{"formula": "AlVAs2Br2", "sg": "#119", "xc": "GGA-PBEsol", "remark": "doubtful", "average DOS within approximately ±0.2 eV of the Fermi level [states/eV per atom]": 0.928}
{"formula": "InGa7P5As3", "sg": "#8", "case": "uniaxially strained by -1% along [010]", "xc": "HSE06@PBE", "remark": "doubtful: the k-mesh, or the interpolation on it, may be too coarse", "calculated band gap [eV]": 1.56}